Computed values

trigonal Cd1 Se3 Zn2 in P3m1 | PBEsol | shear modulus (Hill average): 22.43 GPa | Young's modulus (Hill average): 59.74 GPa | elastic constant C11: 92.32 GPa | elastic constant C12: 41.96 GPa | elastic constant C13: 39.04 GPa
NaNCO in R3m, +2.4% biaxial strain in the (0001) plane | LDA | mean electron mass: 0.66 electron masses
monoclinic Ga1 In3 S1 Se3 in Cm, -2% biaxial strain in the (100) plane | rev-vdW-DF2 | hole mass (harmonic mean over directions): 0.215 m_e | energy relative to the unstrained cell: 6.160 meV/atom | mean in-plane stress, positive in tension: -1.782 GPa
monoclinic C$_{24}$H$_{14}$N$_{2}$O$_{2}$Se$_{2}$ in P2$_{1}$/c | HSE06+D3 | volume: 11 Å³ per atom
monoclinic Mo4 Se1 Te7 in Cm, -3.6% biaxial strain in the (100) plane | HSE06@PBE | calculated smallest direct gap: 1.149 eV
Rb2CsNbO4 in Ama2 | revPBE0 (remark: doubtful: it includes the strain energy of another functional's geometry) | energy relative to the I-42m order: 17.42 meV/atom
Sc3CoAg2 in Cmmm, +2.4% biaxial strain in the (001) plane | r²SCAN+rVV10 | volume: 18 Å³ per atom
orthorhombic O6 Sb2 Te1 in Aea2 | PBEsol | onset of strong absorption (10 per μm): 2.368 eV | reflectance at 589 nm: 21.84 % | refractive index at 589 nm: 2.715 | extinction coefficient at 589 nm: 0.305 | refractive index at 193 nm: 2.150 | extinction coefficient at 193 nm: 1.267
Cr5Co in Cmmm | MEAM (force field) | volume: 12 Å³ per atom
Ta3Co5 in Cmmm | PBEsol | volume: 13 Å³ per atom
cubic F6 In2 Mn1 Zn1 in Fm$\bar{3}$m | r²SCAN | shear modulus (Hill average): 22.83 GPa | Young's modulus (Hill average): 62.55 GPa | elastic constant C11: 121.8 GPa | elastic constant C12: 59.45 GPa | elastic constant C44: 18.49 GPa | largest spin moment on one atom: 4.430 μB
monoclinic Cl2 Mn1 O2 Sn2 in C2/m, spins up-up-down | r²SCAN+rVV10 | net moment: 0.2 μB per atom
monoclinic As1 Sn1 Te3 in P2$_{1}$/m | TPSS (remark: doubtful: it includes the strain energy of another functional's geometry) | energy of formation: -0.1 eV per atom
trigonal S1 Se7 Ta1 W3 in P3m1, -1.5% uniaxial strain along [11-20], other dimensions held | r²SCAN+D3(BJ) | mean distance to the nearest neighbour: 2.517 Å | shortest distance from Ta to its first shell of neighbours: 2.556 Å | longest distance from Ta to its first shell of neighbours: 2.567 Å
cubic perovskite SrTaO3 in Pm-3m, +3% biaxial strain in the (110) plane | PBEsol | density of states within about 0.2 eV of the Fermi level: 0.235 states/eV per atom | energy relative to the unstrained cell: 19.94 meV/atom | mean in-plane stress, positive in tension: 8.101 GPa
vanadium tribromide, free-standing 2D crystal, on the lattice of VCl3 | r²SCAN (remark: doubtful: the cells may be in different spin or electronic states, so their differences needn't come from the stated change) | calculated band gap: 0.4 eV
rhombohedral Ni2 Si2 Ti1 Zr1 in R3m, on the lattice of ZrTiPt2Si2 | r²SCAN | calculated smallest direct gap: 1.051 eV
hexagonal Hg1 La1 Pb1 in P6$_{3}$mc | PBEsol | density of states within about 0.2 eV of the Fermi level: 0.604 states/eV per atom | shear modulus (Hill average): 21.75 GPa | Young's modulus (Hill average): 57.61 GPa | elastic constant C11: 90.78 GPa | elastic constant C12: 62.57 GPa | elastic constant C13: 33.43 GPa
WCoSi in F-43m | r²SCAN | lowest optical phonon at the zone centre (negative if imaginary): 248.7 cm⁻¹
orthorhombic Mo1 Nb1 W3 in Fmm2, at 2 GPa | r²SCAN | volume: 16 Å³ per atom
Co3CuAl2 in P3m1, at 6 GPa | v2-sregTM | net moment: 0.6 μB per atom
monoclinic Ag1 Au1 K2 P2 Rb2 in Pm, -0.75% biaxial strain in the (010) plane | M06 | calculated smallest direct gap: 2.432 eV
orthorhombic Ba6 Hf1 O14 Zr3 in Amm2 | r²SCAN (remark: doubtful) | hole mass (harmonic mean over directions): 1.482 m_e
Al2B4N3As3 in Amm2 | rVV10 | energy of formation: -0.1 eV per atom